Task: estimate the DFT (r2SCAN) result for antiperovskite Fe3RhN [Pm-3m].
Answer: density 8.36 g/cm³, energy above competing phases 42 meV/atom, cohesive energy 4.98 eV/atom and states at Fermi level 0.61 per eV per atom

Q: What does DFT (r2SCAN) give for W3TeO12 [P1]?
A: The shear modulus is 77 GPa and the Young's modulus is 165 GPa.

Task: estimate the Boltzmann equation in r2SCAN, with Cu's mass set to 197 result for PbCu2O2 [C2/c] (temperature: 300, mass of: Cu, mass: 197.0).
Answer: share of the lattice thermal conductivity that is tunnelling between modes at 300 K by the Boltzmann equation in r2SCAN, with one element's mass changed 5.32 %, share of the heat-carrying phonons' scattering that is by four-phonon collisions at 300 K by the Boltzmann equation in r2SCAN, with one element's mass changed 23.1 %, free path beyond which half of the heat is carried at 300 K by the Boltzmann equation in r2SCAN, with one element's mass changed 11.9 nm, lattice thermal conductivity along a at 300 K by the Boltzmann equation in r2SCAN, with one element's mass changed 2.96 W/(m K), lattice thermal conductivity along b at 300 K by the Boltzmann equation in r2SCAN, with one element's mass changed 2.08 W/(m K) and lattice thermal conductivity along c at 300 K by the Boltzmann equation in r2SCAN, with one element's mass changed 2.88 W/(m K)

Task: estimate the G0W0 from r2SCAN result for TaNbSe3 [P21/m].
Answer: lifetime of electrons at 2 eV by G0W0 5.2 fs, inelastic mean free path of electrons at 2 eV by G0W0 1.3 nm, inelastic mean free path of electrons at 5 eV by G0W0 0.6 nm, lifetime of holes at 2 eV by G0W0 5.7 fs and inelastic mean free path of holes at 2 eV by G0W0 1.8 nm

Q: What does r2SCAN+rVV10 give for the (01-18) surface plane of Sb8Te3 [R-3m]?
A: The work function is 4.27 eV.

Q: What does r2SCAN+rVV10 give for the (210) surface of Li2PdIn [F-43m]?
A: The surface energy is 1.10 J/m2.

Task: estimate the DFT (r2SCAN) result for LaCuTe2 [P3m1].
Answer: bulk modulus 48 GPa

Task: estimate the DFT (r2SCAN) result for Pd13Ge2 [C2/m].
Answer: ratio of the second-greatest to the greatest of the three principal plasma energies 0.96, share of sunlight that a flat surface absorbs 31 %, transmittance of daylight through a film 10 nm thick 23 %, plasmonic quality −ε1/ε2 at 532 nm 0.53, reflectance at 532 nm 63 % and contrast of the reflectance between polarisations at 532 nm 2 points

Q: What does a photodiode's simulation (drift-diffusion, with HSE06's gap and carriers and r2SCAN+rVV10's spectrum) give for Sb4Se3S3 [P21/m]?
A: The bandwidth-efficiency product is 0.00 GHz and the quantum efficiency at 940 nm is 0.00 %.

Q: What does r2SCAN+rVV10 give for Sc2Mg2Zn [I4/mmm]?
A: The density is 3.21 g/cm³, the energy above competing phases is 11 meV/atom, the cohesive energy is 2.92 eV/atom and the states at Fermi level is 0.69 per eV per atom.

Task: estimate the r2SCAN+rVV10 result for LiBa2Rh [R3m].
Answer: net moment 0.00 μB/atom

Task: estimate the strained cells' stresses (r2SCAN) result for ZnInAsS [R3m] (temperature: 600, bands: hse06, carriers: holes, doping: 19).
Answer: longitudinal modulus, as AMSET was given it 101 GPa

Q: What does a calculation of effective masses (r2SCAN on HSE06's structure, without spin-orbit coupling) give for GaAl2N3 [Cm]?
A: The distance from the electrons' edge to the other spin's is 0.00 eV, the electrons' distance to the next band at their edge is 1.90 eV, the holes' least distance to the next band, among the states near their edge is 0.00 eV, the hole mass in the lightest direction is 1.49 mₑ, the hole mass in the heaviest direction is 3.04 mₑ and the distance from the holes' edge to the other spin's is 0.00 eV.

Task: estimate the DFT (r2SCAN) result for La2SnTe [R-3m].
Answer: density 6.11 g/cm³, energy above competing phases 12 meV/atom, cohesive energy 4.76 eV/atom and states at Fermi level 0.15 per eV per atom

Q: What does DFT (r2SCAN) give for ZrGe2O6 [P-31m]?
A: The density is 5.87 g/cm³, the energy above competing phases is 35 meV/atom and the cohesive energy is 5.83 eV/atom.

Q: What does r2SCAN+U give for NaMn(CO3)2 [P-1] (remark: without scattering by spins)?
A: The lattice thermal conductivity along a at 300 K by the Boltzmann equation in r2SCAN+U is 8.44 W/(m K), the lattice thermal conductivity along b at 300 K by the Boltzmann equation in r2SCAN+U is 5.48 W/(m K), the lattice thermal conductivity along c at 300 K by the Boltzmann equation in r2SCAN+U is 3.23 W/(m K), the lattice thermal conductivity in its best direction at 300 K by the Boltzmann equation in r2SCAN+U is 8.45 W/(m K) and the mean lattice thermal conductivity with one isotope of each element at 300 K by the Boltzmann equation in r2SCAN+U is 5.15 W/(m K).

Q: What does DFT (r2SCAN) give for BaCu3Ge2 [C2/m]?
A: The density is 6.88 g/cm³, the energy above competing phases is 53 meV/atom, the cohesive energy is 3.84 eV/atom and the states at Fermi level is 0.38 per eV per atom.

Task: estimate the r2SCAN+rVV10 result for Hg2ZnS3 [Cmc21].
Answer: lattice thermal conductivity in its best direction at 300 K by the Boltzmann equation in r2SCAN 0.88 W/(m K)

Q: What does Meep, on r2SCAN give for InGaBi2 [I-42d]?
A: The contrast of the mask's dense lines is 92.9 % and the mask's difference in best focus between two pitches is 16.4 nm.

Q: What does DFT (r2SCAN) give for the (10-14) surface plane of KSmO2 [R-3m]?
A: The surface energy is 0.64 J/m2.

Q: What does r2SCAN+rVV10 give for the (010) surface plane of bismuth nickel oxide [P21/c]?
A: The surface energy is 1.20 J/m2.

Q: What does DFT (r2SCAN) give for Sr6In2N [Fm-3m]?
A: The density is 4.12 g/cm³, the energy above competing phases is -1 meV/atom, the cohesive energy is 2.79 eV/atom and the states at Fermi level is 0.56 per eV per atom.

Task: estimate the DFT (r2SCAN) result for the (01-12) surface plane of BaHgO2 [R-3m].
Answer: ionization energy 4.57 eV

Task: estimate the r2SCAN, from the optical spectrum result for Sc2Pt3Si2 [Pbam].
Answer: plasma energy of the free electrons 1.92 eV